First-principles data

| crystal | space group | functional | density ρ [g/cm3] | energy above the lowest-energy combination of other phases [meV per atom] | E$_{coh}$ [eV atom⁻¹] | N(E$_F$) [per eV per atom] |
|---|---|---|---|---|---|---|
| Ir2 Sn5 Zn3 | P-3m1 | r2SCAN meta-GGA | 8.70 | 52 | 3.65 | 0.32 |
| Ga1 Sb2 Sc1 | Pmn2$_1$ | r2SCAN+rVV10 | 5.52 | 150 | 3.73 | 0.17 |